Computed values

Task: estimate the HSE result for a Cd dopant on a Mg site (Cd_Mg) in rock-salt MgO (neutral).
Answer: isotropic on-site force constant of Cd 15.9 eV/Å²

Q: What does r²SCAN give for a Cd dopant on a Zn site (Cd_Zn) in wurtzite ZnO (space group P6_3mc) (neutral)?
A: The on-site IFC of Cd (softest axis) is 10.7 eV/Å², the intermediate principal value of the onsite force-constant tensor Φ_ii of the cadmium atom is 11.7 eV/Å² and the on-site spring constant k_max of cadmium in the direction of greatest stiffness is 11.7 eV/Å².